formula & symmetry & functional & result \\
\hline
monoclinic CH8BeF4LiNO & P2_1/c, No. 14 & r2SCAN+rVV10 & ΔE$_f$ -1.55 eV atom⁻¹ \\
sanguite (potassium copper trichloride) & P2$_1$/c, #14 & r2SCAN+rVV10 & frequency of the highest phonon mode 339 1/cm; mean vibrational frequency 152 1/cm; first-moment Debye temperature 291 K; maximum phonon gap 54 1/cm; zero-point energy (ZPE) 28.2 meV atom⁻¹; specific isochoric heat capacity c$_v$ at T = 298 K 0.564 J g⁻¹ K⁻¹ \\